Simulation summary

CuSr2O2Br2 in I4/mmm by DFT-r2SCAN (remark: in its own antiferromagnetic order) → net spin moment 0.00 μB per atom
BaGd2ZnO5 in Pnma by revPBE+D3 → net spin moment 0.00 μB per atom
inverse spinel Ga2CoO4 in Imma by AM05 (remark: in its own antiferromagnetic order) → net spin moment 0.00 μB per atom
AlB2-type MnB2 in P6/mmm by PBE0 (remark: in its own antiferromagnetic order) → net spin moment 0.00 μB per atom; vs experimental value: saturation moment per atom 0.19 μB (per Mn atom, corrected for Mn3B4 impurity)
orthopyroxene-type MnGeO3 by r2SCANh (remark: in its own antiferromagnetic order) → net spin moment 0.00 μB per atom
L12 Mn3Ir in Pm-3m by revPBE → net spin moment 0.42 μB per atom
barium hexaferrite (Fe12BaO19) by revPBE → net spin moment 0.62 μB per atom; vs experimental value: saturation moment per atom 0.625 μB (M-type hexaferrite, magnetoplumbite)
AgYbGe in P-62m by DFT-PBE → net spin moment 0.00 μB per atom
orthorhombic FeSe2 by r2SCAN+D4 → net spin moment 0.00 μB per atom
rhombohedral FeBiO3 in R3c by B3LYP (remark: in its own antiferromagnetic order) → net spin moment 0.00 μB per atom; vs experimental value: FeBiO3 (perovskite): saturation moment per atom 0.01 μB (in a saturating field, 5 K, weak ferromagnetism of canted antiferromagnet, epitaxial film, SQUID magnetometry)
spinel Cr2FeO4 by vdW-DF-cx → net spin moment 0.14 μB per atom; vs experimental value: saturation moment per atom 0.11 μB (spinel)
AuNb3 in Pm-3n by LAK → net spin moment 0.31 μB per atom